First-principles data

At the DFT-r2SCAN level, arsenic diffusing interstitially in GaP (singly negative) shows a 3D migration barrier of 1.06 eV.

According to DFT-r2SCAN, nitrogen-vacancy-assisted migration of nitrogen-site phosphorus in TiN has a 3D migration barrier of 3.61 eV and a maximum saddle-point energy of jumps in which the solute moves of 3.47 eV.

At the DFT-r2SCAN level, copper diffusing interstitially in ordered zinc blende In0.5Ga0.5As (singly positive) (remark: The lowest form's or the saddle's largest moves, in the smaller cell and then in HSE06, add up to over 0.8 Å, so HSE06's value is less sure) shows a 2D migration barrier in the (0 0 1) plane of 0.40 eV and an upper bound on the 3D migration barrier of 0.45 eV.

According to DFT-r2SCAN, oxygen-vacancy-assisted migration of oxygen-site fluorine in ZnO (triply positive) (remark: The guest and the vacancy have formal charges of one sign, so they may repel, and be kept together only by the definition; The lowest form's or the saddle's largest moves, in the smaller cell and then in HSE06, add up to over 0.8 Å, so HSE06's value is less sure; this method missed its lab check) has a migration energy barrier Em within the (0 0 1) plane of 1.28 eV.

According to HSE06 on a learned potential's paths, tellurium diffusing interstitially in rhombohedral Bi2Te3 (path: the easiest) has a migration energy of 0.86 eV.

According to RPA+ on r²SCAN's orbitals, potassium diffusing interstitially in zinc blende ZnS (singly positive) (remark: The lowest form's or the saddle's largest moves, in the smaller cell and then in HSE06, add up to over 0.8 Å, so HSE06's value is less sure; this method missed its lab check) has a 3D migration barrier of 0.29 eV.

According to DFT-r2SCAN, rhodium-vacancy-assisted migration of rhodium-site tantalum in Rh has a 3D migration barrier of 1.89 eV, a maximum saddle-point energy of jumps in which the solute moves of 1.70 eV, an activation energy of diffusion of 3.73 eV, an energy of vacancy formation of 1.81 eV and a binding energy between a solute atom and a vacancy (positive if favourable) of -0.04 eV.

At the DFT-r2SCAN level, vanadium diffusing interstitially in β-Ga2O3 (triply positive, unpaired electrons: 2) (remark: In r2SCAN a form with the displaced host atom further from the guest, or the host further rearranged, lies up to 0.2 eV below the lowest compact form; this method missed its lab check) shows a migration energy along the [0 0 1] direction of 0.72 eV.

According to DFT-r2SCAN, Cu migration by the vacancy mechanism in Pt (Fm-3m) (fcc, on Pt's site, paired with a vacancy of Pt) has a 3D migration barrier of 1.24 eV, a maximum saddle-point energy of jumps in which the solute moves of 0.75 eV, an activation energy of diffusion of 1.86 eV, an energy of vacancy formation of 0.58 eV and a binding energy between a solute atom and a vacancy (positive if favourable) of -0.03 eV. In experiments on Pt (Fm-3m), the activation energy of diffusion is 55.7 kcal/mol (for Cu).

At the RPA+ on r²SCAN's orbitals level, W migration by the interstitial mechanism in HfO2 (monoclinic, charge +2) (remark: The program warned of excitonic_instability at the lowest form or on the highest hop, so an electronic state may not be the lowest; At the highest saddle the closed shell isn't the lowest electronic state; If the spin changes on the way, to 2 unpaired electrons, the barrier in r2SCAN could be as low as 2.65 eV; If the spin changes on the way, to 2 unpaired electrons, the barrier in HSE06 could be as low as 2.78 eV; this method missed its lab check) shows a migration energy along the [1 0 1] direction of 3.34 eV.

According to RPA+ on r²SCAN's orbitals, sulfur-vacancy-assisted migration of sulfur-site chlorine in bulk 2H-WS2 (singly positive) (remark: At the highest saddle the closed shell isn't the lowest electronic state; r2SCAN's gap at that k-point is only 0.38 eV in one structure, and the RPA is unsure at small gaps; this method missed its lab check) has a diffusion barrier (at least along [1 0 0]) of 3.16 eV.

According to r²SCAN on a learned potential's paths, F migration by the interstitial mechanism in CaF2 (Fm-3m) (charge: -1, path: the easiest) has a migration energy of 0.60 eV.

According to r²SCAN on a learned potential's paths, La migration by the vacancy mechanism in LaLuO3 (Pnma) (charge: 3, path: the easiest) has a migration energy of 3.23 eV.

According to RPA+ on HSE06's orbitals, H migration by the interstitial mechanism in GeO2 (α-quartz, charge +1) (remark: this method missed its lab check) has a 3D migration barrier of 0.38 eV.

According to HSE06 on a learned potential's paths, calcium vacancy migration in CaV2O6 (C2/m) (ion charge: 2, path: the easiest) has a migration energy of 1.14 eV.

At the r²SCAN on a learned potential's paths level, nickel vacancy migration in Ca3Ni8Cu (R-3m) (path: the easiest) shows a migration energy of 1.00 eV.

At the RPA+ on HSE06's orbitals level, hafnium diffusing interstitially in GaN (net charge +4) (remark: In r2SCAN a form with the displaced host atom further from the guest, or the host further rearranged, lies up to 0.2 eV below the lowest compact form; this method missed its lab check) shows a migration energy barrier Em within the (0 0 1) plane of 1.78 eV.

According to HSE06 on a learned potential's paths, Sr migration by the interstitial mechanism in Sr2Cu3O5 (Cmmm) (charge: 2, path: the easiest) has a migration energy of 1.61 eV.

At the DFT-HSE06 level, indium-vacancy-assisted migration of indium-site magnesium in InP (net charge -4) (remark: The guest and the vacancy have formal charges of one sign, so they may repel, and be kept together only by the definition; In r2SCAN a form with the empty site further from the guest, or the host further rearranged, lies up to 0.2 eV below the lowest compact form) shows a 3D migration barrier of 1.70 eV and a maximum saddle-point energy of jumps in which the solute moves of 1.25 eV.

According to DFT-HSE06, B migration by the interstitial mechanism in ZnSe (F-43m) (zinc-blende, charge +3) has a 3D migration barrier of 1.23 eV.

According to RPA+ on HSE06's orbitals, zinc diffusing interstitially in ordered ferroelectric Hf0.5Zr0.5O2 (net charge 0) (remark: this method missed its lab check) has a migration energy along the [1 0 0] direction of 1.67 eV.

According to r²SCAN+rVV10 on a learned potential's paths, rubidium diffusing interstitially in RbThSe2F (P21/m) (ion charge: 1, path: the easiest) has a migration energy of 0.19 eV.

At the DFT-r2SCAN level, nickel diffusing interstitially in bixbyite Y2O3 (doubly positive, unpaired electrons: 2) (remark: this method missed its lab check) shows a 3D migration barrier of 1.17 eV.

According to r²SCAN on a learned potential's paths, manganese vacancy migration in Mn5SiB2 (I4/mcm) (path: the easiest) has a migration energy of 2.16 eV.

At the DFT-r2SCAN level, oxygen-vacancy-assisted migration of oxygen-site nitrogen in rutile SnO2 (singly positive) (remark: this method missed its lab check) shows a migration energy along the [0 0 1] direction of 1.96 eV.

According to RPA+ on HSE06's orbitals, argon diffusing interstitially in bixbyite In2O3 (net charge 0) (remark: r2SCAN's value in the smaller cell, where this and the later corrections are taken, differs from the larger cell's by 0.27 eV; this method missed its lab check) has a 3D migration barrier of 2.52 eV.

According to RPA+ on r²SCAN's orbitals, vanadium diffusing interstitially in zinc blende BAs (singly positive, unpaired electrons: 2) (remark: this method missed its lab check) has a 3D migration barrier of 2.62 eV.

At the RPA+ on HSE06's orbitals level, sulfur diffusing interstitially in Si (net charge 0) shows a 3D migration barrier of 1.57 eV.

At the DFT-r2SCAN level, nitrogen diffusing interstitially in fluorite-type NiSi2 (remark: The final single points moved r2SCAN's barrier by +0.14 eV, so it depends on the k-points, or on which electronic state a run finds) shows a 3D migration barrier of 0.43 eV.

At the DFT-HSE06 level, P migration by the interstitial mechanism in AlAs (F-43m) (zinc-blende, charge +1) shows a 3D migration barrier of 0.79 eV.

At the RPA+ on r²SCAN's orbitals level, helium diffusing interstitially in diamond-cubic C (net charge 0) shows a 3D migration barrier of 2.27 eV.

At the DFT-HSE06 level, sulfur diffusing interstitially in θ-Al2O3 (doubly negative) shows a migration energy along [0 1 0] of 1.79 eV.